r²SCAN run on Ag4Zn2Sn (I4/mmm) finished: bulk modulus = 87 GPa
r²SCAN run on HfNbInC (P-3m1, trigonal) finished: bulk modulus = 154 GPa
r²SCAN run on FeIr2Zn (P4/mmm, tetragonal) finished: bulk modulus = 247 GPa
r²SCAN run on HfTiP (P-62m, hexagonal) finished: bulk modulus = 169 GPa